Simulation summary

formula  symmetry  system  method  low-frequency dielectric constant
rhombohedral lithium indium oxide  R-3m, No. 166  -  PBEsol  26.8
SnGe2SiO8  P2/m  +1% biaxial strain in the (001) plane, other dimensions held  PBEsol  13.9
monoclinic TiGe2O6  C2, No. 5  at the lattice parameters of TiSi2O6  PBEsol  6.8
trigonal K2Sb2Al2O7  P-3m1, No. 164  -  r2SCAN+D3(BJ)-ATM  7.0